[HSE] ordered Hf0.125Zr0.875N (P-6m2, #187): C33 = 579.5 GPa, C44 = 123.8 GPa, isotropic Poisson ratio (VRH) = 0.246
[PET-MAD-S 1.6 (machine-learned potential)] Rh5AgIn4 (P4/mmm, #123): C44 = 83.62 GPa, isotropic Poisson ratio (VRH) = 0.322, longitudinal wave velocity of the polycrystalline aggregate = 4.537 km s⁻¹, transverse sound velocity v_t of the polycrystalline aggregate = 2.326 km s⁻¹, Debye characteristic temperature from elastic data = 305.8 K
[DFT-LDA] Y3Sc2InN6 (P2/m, #10), C on the N site (next to 2 Sc and 4 Y), 1/12 substitution (remark: doubtful): total magnetic moment per cell = 0.113 Bohr magnetons, max. atomic spin moment m_s = 0.025 Bohr magnetons
[GGA-PBEsol] Lu5Ge3C (P63/mcm), neutral Ge-on-C antisite, 36-atom cell: DOS near E_F (about ±0.4 eV) = 0.478 states/eV per atom
[r²SCAN+D3(BJ)] Y6As2PTe3 (P-1), neutral Y vacancy (next to 2 As, 1 P and 3 Te), 36-atom cell, from the pure elements: E_form = 2.85 eV
[DFT-LDA] trigonal silver fulminate (AgNCO) (remark: doubtful: it includes the strain energy of another functional's geometry): ΔH_f = 0.28 eV per atom
[OFR2] PbO2 (plumbic oxide) (Pnma, #62), Ir on the Pb site, 1/8 substitution: DOS near E_F (about ±0.4 eV) = 0.100 states/eV per atom
[GGA-PBEsol] Cs2Tl3Cl5 (C2/m), (100) surface, 20.0 Å film: surface formation energy = 0.21 J/m²
[HSE] GeI2 (germanium(II) iodide) (R-3m, #166): average electron effective mass = 0.30 m0
[PBEsol+DMFT] Ir3Co (P-6m2): highest long-lived on-site d-electron moment in the paramagnetic (PM) phase = 0.812 Bohr magnetons, max. instantaneous d moment = 1.684 Bohr magnetons, quasiparticle mass renormalisation = 1.591
[GGA-PBEsol] Fe3O4 (triiron tetraoxide) (Cmcm, #63) (remark: not the ground state): DOS near E_F (about ±0.4 eV) = 0.936 states/eV per atom, spin polarization near E_F = -52.90 %, max. atomic spin moment m_s = 3.477 Bohr magnetons; vs measured: Fe3O4 (Fd-3m): ordered moment 3.82 μB (for Fe, A site, polarized neutron diffraction)
[DFT-LDA] Nb4GeC2Sb (11-20) surface (P-6m2, #187), film thickness 8.2 Å (remark: doubtful: it includes the strain energy of another functional's geometry): surface formation energy = 2.48 J/m²